Crystal & Space group & System & Theory & Remark & Energy relative to the Pmm2 ordering with 60% unlike pairs [meV/atom] \\
\hline
InGaAlN3 & No. 115 & Pmm2 site ordering, fraction of unlike pairs = 40% & MACE-MPA-0 (machine-learned potential) & doubtful: a label or description may not fit the structure that was computed & 0.581 \\